Task: estimate the LDA result for TaWMoS6 (space group Cm) (remark: doubtful: it includes the strain energy of another functional's geometry).
Answer: energy of formation -1.20 eV per atom

Task: estimate the BEEF-vdW result for FeCuGa2 (space group P4/mmm).
Answer: calculated band gap 0.00 eV